r2SCAN predicts that CrFe in Cmme has a reflectivity at 450 nm of 60 %, a reflectivity at 550 nm of 62 %, a reflectivity at 633 nm of 62 % and a reflectivity at 650 nm of 62 %.